Calculated properties

PBEsol ΔSCF on r2SCAN+rVV10 geometries predicts that a P atom (bonded to 3 H, and to Ga of the surface) of intact adsorbed PH3 on bare GaAs(110) (coverage 0.74 per nm²) (remark: not checked against measurements) has a P 2p3/2 chemical shift referenced to the phosphorus atom bonded to 3 H in the free PH3 molecule of -0.78 eV.
r2SCAN ΔSCF on r2SCAN+rVV10 geometries gives a P atom (bonded to N and 2 Ta of the surface) of reacted PCl3 (split into P (on N and Ta) and 3 × Cl (on Ta)) on structurally distorted (100)-oriented cubic TaN with a bare surface (adsorbed at an areal density of 0.65/nm²) (remark: not checked against measurements; the thin slab distorts; the surface is metastable, as it has a lower form; the slab is probably too thin, so it may be 0.4 eV off; other products may be lower) a XPS chemical shift of P 2p3/2 vs. P bonded to 3 Cl in PCl3(g) (adsorbate-free surface work function added) of -7.60 eV, an initial-state P 2p3/2 binding energy shift (vs. P bound to 3 Cl in gaseous PCl3, work function of the adsorbate-free surface added) of -4.11 eV and a final-state (FS) term of the P 2p3/2 CLS (ref. P bound to 3 Cl in PCl3 gas, adsorbate-free surface WF added) of -3.49 eV.